Calculated properties

An O atom (bonded to 2 In and 2 Zn; 2.77 Å from the defect) at interstitial H (charge -1; as H on metal; nearest metals In at 1.8 Å, In at 2.0 Å, Ga at 2.7 Å, Zn at 2.7 Å and Zn at 3.0 Å) in a-InGaZnO₄ was studied in r2SCAN (remark: such values missed their lab check; a learned potential made the glass; usually not the lowest form at this charge; includes a lasting rearrangement of the glass; the sign means little, as η is near 1), where its oxygen-17 quadrupolar coupling C_Q equals -3.49 MHz and its asymmetry parameter of the nuclear quadrupole interaction equals 1.